Me-amd adsorbed on Ru(10-15) (Me-amd: N,N'-dimethylacetamidinate) was studied in rev-vdW-DF2, where its minimum bond length from adsorbed-species nitrogen to surface ruthenium equals 2.03 Å, its length of the longest C-N bond within the adsorbed species equals 1.46 Å and its length of the C–C bond in the adsorbed state equals 1.51 Å.